r2SCAN gives a Zn atom (bonded to 4 O; 3.41 Å from the defect) at an O vacancy holding two H (charge 0; as two H on metals; the missing O was bonded to 1 In and 3 Zn; nearest metals Zn at 1.8 Å, In at 1.9 Å, Zn at 2.0 Å, Zn at 3.2 Å and Zn at 3.2 Å) in underdense amorphous InGaZnO4 of density 4.75 g/cm³ (remark: such values missed their lab check; a learned potential made the glass; includes a lasting rearrangement of the glass) a quadrupole coupling C_Q of ⁶⁷Zn of 27.0 MHz and a field-gradient asymmetry η of 0.72.
r2SCAN-D4//ωB97X-D3(BJ) predicts that the gas-phase ligand exchange MoH(O)2I + SiH4 → MoH2(O)2 + SiH3I (remark: not checked against measurements; the saddle lies below the separated products) has an activation enthalpy at 298 K (from separated reactants, singlet path) of 76.9 kJ/mol.
harmonic transition-state theory on RPBE//rev-vdW-DF2 predicts that the reaction SiF2I2* → SiF2I* + I* on Si-terminated Mo5Si3(110) has a log10 of the backward rate constant in s⁻¹ (300 °C, per site at unit coverages) of -3.0 and a log10 of the reaction probability per collision from the gas (300 °C) of -10.6.
PBEsol predicts that interstitial argon diffusion in rhombohedral perovskite lanthanum aluminate (path: the lowest for long-range travel, charge 0) (remark: rough, as the host's stress is far from linear; a rival form or path lies close; not checked against measurements) has a lowest principal value of the saddle's elastic dipole less the ground state's orientation average (positive if it expands the crystal) of -5.6 eV, a middle principal value of the saddle's elastic dipole less the ground state's orientation average (positive if it expands the crystal) of 0.0 eV and a highest principal value of the saddle's elastic dipole less the ground state's orientation average (positive if it expands the crystal) of 16.6 eV.
HSE06 on r2SCAN geometries predicts that a Ga atom (bonded to 5 O; 3.13 Å from the defect) at interstitial H (charge -1; as a hydroxyl; nearest metals Ga at 2.3 Å, Ga at 2.4 Å, In at 2.7 Å, In at 2.8 Å and In at 3.0 Å) in amorphous In-Ga-Zn-O (In:Ga:Zn = 2:3:1) (remark: such values missed their lab check; a learned potential made the glass; metals trap two of the electrons, and in HSE06 such forms are almost never as stable as charge +1; includes a lasting rearrangement of the glass) has a quadrupole coupling C_Q of ⁷¹Ga of 10.6 MHz.
LDA predicts that perovskite BaZrO3 with 1 Sc for Zr and 1 F for O in 8 formula units (lowest arrangement found, stress-free, space group Pm, pseudocubic axes a ≤ b ≤ c) (remark: not checked against measurements; the cell is polar, so this may be a frozen ferroelectric's response; includes local shifts around the defects) has an ionic polarization from formal charges of 2.0 μC/cm².
HISS gives a V_As–F complex near the Al2O3/cation-terminated In0.5Ga0.5As(001) interface (2.0 Å into the In0.5Ga0.5As from interface 1, the upper cation-terminated (001) face of In0.5Ga0.5As against Al2O3) (remark: one site in one model; includes a wider rearrangement of the stack; not checked against measurements) a binding energy (positive if bound) relative to a free F atom (charge 0 before and after) of 4.81 eV, a binding energy (positive if bound) relative to a free F atom (charge -1 before and after) of 3.87 eV, a binding energy (positive if bound) relative to a free F atom (charge -2 before and after) of 5.02 eV, a binding energy (positive if bound) relative to a free F atom (Fermi level at the VBM of In0.5Ga0.5As) of 4.60 eV, a binding energy (positive if bound) relative to a free F atom (Fermi level at mid-gap of In0.5Ga0.5As) of 4.31 eV and a binding energy (positive if bound) relative to a free F atom (Fermi level at the CBM of In0.5Ga0.5As) of 4.72 eV.
HSE06 predicts that Ca on Ga's site next to P on N's site in wurtzite GaN (space group P63mc) (charge 0, spin 1/2, about C3v symmetry, nucleus: Ga with 4 N at 1.96 to 1.97 Å, 3.06 Å from the atom with the most spin) (remark: the isotropic part lacks core polarization) has a principal ⁶⁹Ga hyperfine value (smallest in size) of -10.4 MHz, a principal ⁶⁹Ga hyperfine value (middle in size) of -11.3 MHz and a principal ⁶⁹Ga hyperfine value (largest in size) of -11.3 MHz.